First-principles data

Compound & Space group & Case & Method & Remark & Result \\
\hline
Mn-Al-Sn compound MnAl$_{6}$Sn$_{2}$ & P-62m & - & LDA (VWN) & - & net spin moment 0.04 μB/atom \\
Ir-Ag-Cu-Al compound Ir$_{2}$AgCu$_{3}$Al$_{2}$ & R3m & +2% (0001) biaxial strain, out-of-plane dimension fixed & PBEsol & - & electronic DOS in a window of about ±0.2 eV centered on the Fermi energy 0.451 states/eV per atom; E$_{strain}$ 13.84 meV/atom; direction-averaged in-plane stress σ$_{ip}$ (positive for tension) 8.186 GPa \\
Ba-Sr-Hg compound BaSr$_{2}$Hg$_{4}$ & Immm & - & LDA & - & electronic DOS in a window of about ±0.2 eV centered on the Fermi energy 0.649 states/eV per atom \\
Mn-Ru compound MnRu$_{5}$ & Amm2 & - & PET-OMat-S (machine-learned potential) & - & isotropic shear modulus μ (Hill approximation) 161.2 GPa; Young's modulus (Voigt–Reuss–Hill average) 401.4 GPa; isotropic Poisson ratio (VRH) 0.245; longitudinal wave velocity of the polycrystalline aggregate 6.409 km/s; shear sound speed (polycrystalline) 3.726 km/s; Debye temperature derived from elastic moduli 518.8 K \\
double perovskite Ba2NiMoO6 & Fm-3m & - & r2SCAN & - & formation energy per atom -2.56 eV per atom \\
chromium aluminum fluoride (CrAlF$_{6}$) & P4/mmm & ordered P4/mmm structure with 33% unlike-atom pairs & HLE17 & - & largest local spin magnetic moment μ$_{spin}$ 2.876 μB \\
Nb-Al compound NbAl$_{6}$ & C2/m & [001] axis strained uniaxially by -1.6% & PBEsol+DMFT & - & max. long-lived d moment (PM state) 0.091 μB; maximum short-time (τ = 0) d-shell moment 1.739 μB; effective mass enhancement 1.040 \\
strontium bismuth sulfide (SrBi$_{2}$S$_{4}$) & Cmcm & - & PET-MAD-S 1.6 (machine-learned potential) & - & formation energy per atom -1.04 eV per atom \\
MgTl2Se4 & P-42m & - & HSE06 & - & calculated band gap E$_{g}$ 1.09 eV \\
Co-Cu-Ni compound CoCu$_{5}$Ni$_{2}$ & I4/mmm & - & EAM (force field) & without LO-TO splitting & highest Γ-point phonon frequency 296 cm⁻¹ \\
Au-Ga-Bi compound Au$_{4}$Ga$_{3}$Bi$_{3}$ & P3m1 & +1% (0001) biaxial strain, out-of-plane dimension fixed & HSE06 & - & calculated band gap E$_{g}$ 0.00 eV \\
SbBS & R-3m & constrained to the SbBSe lattice & HISS & - & electronic DOS in a window of about ±0.2 eV centered on the Fermi energy 0.101 states/eV per atom \\